DFT results

We ran r2SCAN meta-GGA on manganese on the silicon site (MnSi) in spinel Mg2SiO4 (substituted fraction x = 1/8) and found that its net spin magnetization integrated over the cell is 3 μ_B and its highest spin magnetic moment among all atomic sites is 2.563 μ_B.
When Te substituting for Cl (site 2 of 3) in TiN3Cl3 (space group P-1) (1 in 12) is calculated with r2SCAN+rVV10, the net spin magnetization integrated over the cell is 1 μ_B and the highest spin magnetic moment among all atomic sites is 0.558 μ_B.
When a neutral vacancy on the cesium sublattice (VCs) in double perovskite Cs2NaBiF6 (30-atom supercell) is calculated with DFT (PBEsol), the net spin magnetization integrated over the cell is 1 μ_B and the highest spin magnetic moment among all atomic sites is 0.095 μ_B.
When a neutral vacancy on the aluminum sublattice (VAl) (site 2 of 4) in In2Al4P5Sb (space group Cm) (36-atom supercell) is calculated with r2SCAN meta-GGA, the net spin magnetization integrated over the cell is 0.997 μ_B and the highest spin magnetic moment among all atomic sites is 0.323 μ_B.
We ran r2SCAN meta-GGA on rhenium on the yttrium site (ReY) in 2H-YCuO2 (space group P63/mmc) (substituted fraction x = 1/8) and found that its net spin magnetization integrated over the cell is 2 μ_B and its highest spin magnetic moment among all atomic sites is 1.649 μ_B.
We ran HSE06 hybrid DFT on molybdenum on the aluminum site (MoAl) in B2 RhAl (space group Pm-3m) (substituted fraction x = 1/16) (remark: doubtful) and found that its net spin magnetization integrated over the cell is 2.624 μ_B.
We ran r2SCAN meta-GGA on germanium on the selenium site (GeSe) in B3 BeSe (substituted fraction x = 1/27) and found that its net spin magnetization integrated over the cell is 2 μ_B and its highest spin magnetic moment among all atomic sites is 0.452 μ_B.
When a neutral vacancy on the oxygen sublattice (VO) (site 4 of 4) in BaNpP2O8 (space group C2/c) (48-atom supercell) is calculated with DFT (PBEsol), the net spin magnetization integrated over the cell is 12 μ_B and the highest spin magnetic moment among all atomic sites is 2.667 μ_B.
We ran r2SCAN meta-GGA on neutral chlorine on the selenium site (ClSe) in Rb2SeCl6 (space group Fm-3m) (36-atom supercell) and found that its net spin magnetization integrated over the cell is 1 μ_B and its highest spin magnetic moment among all atomic sites is 0.372 μ_B.
When lanthanum on the barium site (LaBa) in rhombohedral Ba2BiTaO6 (substituted fraction x = 1/8) is calculated with TM, the net spin magnetization integrated over the cell is 1 μ_B and the highest spin magnetic moment among all atomic sites is 0.301 μ_B.
We ran mTASK on a neutral Pb vacancy (site 1 of 2) in LiAlPb2O6 (space group R3) (40-atom cell) and found that its net spin magnetization integrated over the cell is 4 μ_B and its highest spin magnetic moment among all atomic sites is 0.721 μ_B.
We ran HSE06 hybrid DFT on Te substituting for I (next to 1 Bi, 4 I, 4 O and 4 Y) in a sheet of YBiO2I2 (1 in 8) (remark: doubtful) and found that its net spin magnetization integrated over the cell is 1 μ_B and its highest spin magnetic moment among all atomic sites is 0.514 μ_B.
We ran r2SCAN+D3(BJ)-ATM on phosphorus on the selenium site (PSe) in a sheet of MoSSe (substituted fraction x = 1/12) and found that its net spin magnetization integrated over the cell is 1 μ_B and its highest spin magnetic moment among all atomic sites is 0.251 μ_B.
When a neutral Ni vacancy in Na2NiO2 (space group Cmc21) (30-atom cell) is calculated with DFT (PBEsol), the net spin magnetization integrated over the cell is 2 μ_B and the highest spin magnetic moment among all atomic sites is 0.441 μ_B.
We ran DFT (PBEsol) on H substituting for O (next to 1 Fe and 1 Hf) in PbFe2HfO6 (space group Amm2) (5.56% H) (remark: not the ground state) and found that its net spin magnetization integrated over the cell is 29 μ_B and its highest spin magnetic moment among all atomic sites is 3.611 μ_B.
We ran DFT (PBEsol) on Fe substituting for Nb in NbCo2 (space group Fd-3m) (1 in 8) (remark: doubtful) and found that its net spin magnetization integrated over the cell is 7.748 μ_B.
When a neutral vacancy on the barium sublattice (VBa) in BaS (space group R-3m) (32-atom supercell at +0.8% (111) epitaxial strain) is calculated with DFT (PBEsol) (remark: doubtful), the net spin magnetization integrated over the cell is 0.249 μ_B and the highest spin magnetic moment among all atomic sites is 0.035 μ_B.
We ran DFT (PBEsol) on sulfur on the bromine site (SBr) in Li2ClBr (space group P-4m2) (substituted fraction x = 1/8) and found that its net spin magnetization integrated over the cell is 1 μ_B and its highest spin magnetic moment among all atomic sites is 0.399 μ_B.
We ran vdW-DF-C09 on a neutral interstitial copper atom (Cu(i)) in PbB2O3F2 (space group P31m) (24-atom supercell) and found that its net spin magnetization integrated over the cell is 1 μ_B and its highest spin magnetic moment among all atomic sites is 0.337 μ_B.
We ran r2SCAN meta-GGA on bismuth on the tantalum site (BiTa) in M-type GdTaO4 (substituted fraction x = 1/4) and found that its net spin magnetization integrated over the cell is 28 μ_B and its highest spin magnetic moment among all atomic sites is 6.932 μ_B.
We ran DFT (PBEsol) on nickel on the cobalt site (NiCo) in Rh4CoAl5 (space group P4/mmm) (substituted fraction x = 1/4) (remark: doubtful) and found that its net spin magnetization integrated over the cell is 0.741 μ_B.
When a neutral vacancy on the zinc sublattice (VZn) in Zn2CrAl3O8 (space group R-3m) (28-atom supercell) is calculated with DFT (PBEsol), the net spin magnetization integrated over the cell is 4 μ_B and the highest spin magnetic moment among all atomic sites is 2.108 μ_B.
When Pb substituting for Al (site 3 of 7) in Al7As2Sb5 (space group R3m) (1 in 21) is calculated with r2SCAN meta-GGA (remark: doubtful), the net spin magnetization integrated over the cell is 0.333 μ_B and the highest spin magnetic moment among all atomic sites is 0.049 μ_B.
We ran r2SCAN+rVV10 on a neutral vacancy on the yttrium sublattice (VY) in YScN2 (space group R-3m) (28-atom supercell) (remark: doubtful: the moment doesn't fit the electron count, so bands are partly filled on this k-mesh) and found that its net spin magnetization integrated over the cell is 2.32 μ_B and its highest spin magnetic moment among all atomic sites is 0.305 μ_B.